Computed values

Crystal  Symmetry  Case  Functional  Transition level ε(0/2-) measured from the VBM [eV]  Transition level ε(0/2-) measured down from the CBM [eV]
monoclinic Cu₃S₈Ta₂Tl₃  No. 5  S self-interstitial  HSE06  2.30  0.32